DFT results

Formula  Space group  System  Theory  Remark  Result
bcc W  -  -  WC  -  density of states within about 0.2 eV of the Fermi energy 0.468 states/eV per atom; ⟨v_F⟩ 8.275 10⁵ m/s
gold beryllium antimonide (AuBeSb)  P63mc  -  GGA-PBEsol  -  density of states within about 0.2 eV of the Fermi energy 0.129 states/eV per atom
intermetallic RuCo  R-3m  -  r²SCAN  not the ground state  density of states within about 0.2 eV of the Fermi energy 1.304 states/eV per atom; ⟨v_F⟩ 4.030 10⁵ m/s; spin polarization near E_F -11.77 %; largest atomic spin magnetic moment 1.831 μB
GeMoSi3W  Amm2  (010) surface, 9.1 Å film  SCAN  -  density of states within about 0.2 eV of the Fermi energy 0.430 states/eV per atom
intermetallic Ti2Mo5  C2/m  (100) surface, 9.8 Å film  DFT-LDA  -  density of states within about 0.2 eV of the Fermi energy 0.936 states/eV per atom
Nb2C  -  (10-10) film, about 11 Å thick, with Ti for the outermost Nb  GGA-PBE  -  density of states within about 0.2 eV of the Fermi energy 0.663 states/eV per atom; spin polarization near E_F 44.01 %; largest atomic spin magnetic moment 0.341 μB
L10 AuNi  -  (110) surface, 8.3 Å film  GGA-PBE  -  density of states within about 0.2 eV of the Fermi energy 1.424 states/eV per atom; spin polarization near E_F -70.42 %; largest atomic spin magnetic moment 0.504 μB
GeNi4Si  -  (010) surface slab, about 10 Å thick (on the ordered crystal's own axes), with Ti for the outermost Ge  GGA-PBE  -  density of states within about 0.2 eV of the Fermi energy 0.658 states/eV per atom
intermetallic Al2Cu  -  (101) surface slab, about 10 Å thick, with Pt for the outermost Cu  GGA-PBE  doubtful  density of states within about 0.2 eV of the Fermi energy 0.366 states/eV per atom
intermetallic CsRb  Pm-3m  (110) surface, 20.3 Å film  GGA-PBEsol  doubtful  density of states within about 0.2 eV of the Fermi energy 1.014 states/eV per atom
intermetallic W2Mo5  -  (0001) surface slab, about 13 Å thick ({111} on the underlying cubic axes), with Re for the outermost Mo  GGA-PBE  -  density of states within about 0.2 eV of the Fermi energy 0.646 states/eV per atom
intermetallic Ru2PtNi  Pmmm  (110) surface, 4.3 Å film  GGA-PBEsol  -  density of states within about 0.2 eV of the Fermi energy 1.559 states/eV per atom
FeMnP2S6  C2  two-dimensional structure, 2 layers  r²SCAN+rVV10  -  density of states within about 0.2 eV of the Fermi energy 0.429 states/eV per atom; spin polarization near E_F -80.69 %; largest atomic spin magnetic moment 4.326 μB
niobium tungsten oxide (NbWO4)  Cmmm  -  GGA-PBEsol  -  density of states within about 0.2 eV of the Fermi energy 0.498 states/eV per atom
lead telluride (PbTe)  -  (001) surface slab, about 10 Å thick, with Cd for the outermost Pb  GGA-PBEsol  doubtful  density of states within about 0.2 eV of the Fermi energy 0.444 states/eV per atom
intermetallic Ga2Ta3  P4/mbm  (100) surface, 6.8 Å film  optB88-vdW  -  density of states within about 0.2 eV of the Fermi energy 0.758 states/eV per atom
intermetallic KTl2Bi  Fm-3m  (110) surface, 11.5 Å film  GGA-PBE  -  density of states within about 0.2 eV of the Fermi energy 0.266 states/eV per atom
alpha-Fe  -  (111) surface, 10.5 Å film  GGA-PBE  -  density of states within about 0.2 eV of the Fermi energy 1.159 states/eV per atom; spin polarization near E_F 24.22 %; largest atomic spin magnetic moment 2.677 μB
cuprostibite (Cu2Sb)  -  -  WC  -  density of states within about 0.2 eV of the Fermi energy 0.320 states/eV per atom
MoAlB MAB phase  Cmcm  (001) surface, 6.2 Å film  WC  -  density of states within about 0.2 eV of the Fermi energy 0.694 states/eV per atom
hafnium vanadium sulfide (HfVS4)  P2/m  two-dimensional structure, 2 layers  DFT-LDA  -  density of states within about 0.2 eV of the Fermi energy 0.594 states/eV per atom; spin polarization near E_F 51.95 %; largest atomic spin magnetic moment 0.725 μB
B19 IrW  -  -  optB86b-vdW  -  density of states within about 0.2 eV of the Fermi energy 0.630 states/eV per atom; ⟨v_F⟩ 5.402 10⁵ m/s
Sc3RuC4  Immm  (100) surface, 6.6 Å film  DFT-LDA  -  density of states within about 0.2 eV of the Fermi energy 0.706 states/eV per atom
Ni  -  (0001) surface slab, about 8 Å thick, with Fe for the outermost Ni  GGA-PBE  -  density of states within about 0.2 eV of the Fermi energy 1.089 states/eV per atom; spin polarization near E_F -48.18 %; largest atomic spin magnetic moment 2.365 μB